Formula & Symmetry & Case & Functional & Remark & Result \\
\hline
MoSi$_{2}$C$_{3}$ & #156 & - & LDA & - & enthalpy of formation 0.1 eV/atom \\
zinc-blende SiGe & F-43m & +1% biaxial strain in the (001) plane & GGA-PBE & - & volume 22 Å^3/atom \\
CuZnO$_{2}$ & #166 & - & GGA-PBEsol & - & density 7.014 g/cc; average nearest-neighbor distance 2.119 Å; cell length a 3.001 Å; unit-cell edge length c 14.66 Å; d$_{min}$(Cu–any atom) 2.120 Å \\
WTiCN & P2/m & - & PET-OMat-S (machine-learned potential) & - & volume 10 Å^3/atom \\
SiPBr & #46 & - & PBE+D3(BJ) & - & cell length a 5.746 Å; lattice parameter b 4.905 Å; unit-cell edge length c 11.21 Å; density 2.921 g/cc; average nearest-neighbor distance 2.265 Å; shortest P–X distance (X in the first shell) 2.155 Å \\
Ti$_{3}$Mo$_{3}$Si$_{4}$ & #38 & on the lattice of Ti3Mo3Ga4 & GGA-PBEsol & - & average nearest-neighbor distance 2.540 Å; Si-site bond length averaged over the 9 nearest neighbours 2.595 Å \\
YGdCuO$_{4}$ & #63 & - & HSE & - & magnetization M 1.0 μB/atom \\
ordered Hg$_{0.25}$Mg$_{0.75}$S$_{0.75}$Se$_{0.25}$ & #156 & - & GGA-PBE & - & enthalpy of formation -1.1 eV/atom \\
ZrNbTi$_{2}$O$_{8}$ & #21 & +1.6% biaxial strain in the (010) plane & GGA-PBE & doubtful & spin polarisation near the Fermi level 26.27 %; maximum local spin moment 0.152 μ_B \\
ordered Hg$_{0.5}$Zn$_{0.5}$S$_{0.75}$Te$_{0.25}$ & #156 & - & PET-OMat-S (machine-learned potential) & - & isotropic shear modulus μ (Hill approximation) 15.62 GPa; isotropic Young's modulus in the Voigt–Reuss–Hill (VRH) scheme 42.33 GPa; second-order elastic constant C$_{11}$ 62.58 GPa; second-order elastic constant C$_{12}$ 34.54 GPa; second-order elastic constant C$_{13}$ 39.75 GPa; second-order elastic constant C$_{33}$ 97.19 GPa \\
Cr2AlNbSe6 & R3, No. 146 & under biaxial strain of +1.5% in the (0001) plane & r²SCAN & - & DOS within ~0.2 eV of E$_{F}$ 0.252 states/eV per atom; spin polarisation near the Fermi level -95.77 %; maximum local spin moment 2.927 μ_B \\
ordered PbHf$_{0.5}$Ti$_{0.5}$O$_{3}$ & #25 & - & RPBE & doubtful: it includes the strain energy of another functional's geometry & enthalpy of formation -2.2 eV/atom \\
ScBi2FeO6 & R3 & - & GGA-PBEsol & - & magnetization M 0.5 μB/atom \\
PbGeTi$_{2}$O$_{6}$ & #123 & - & LDA & - & computed bandgap 1.8 eV \\
ordered Sn$_{0.25}$Ge$_{0.75}$Se$_{0.5}$Te$_{0.5}$ & #6 & - & LDA & - & enthalpy of formation -0.2 eV/atom \\
HfTi2V2N5 & R3m & - & MACE-MPA-0 (machine-learned potential) & - & volume 10 Å^3/atom \\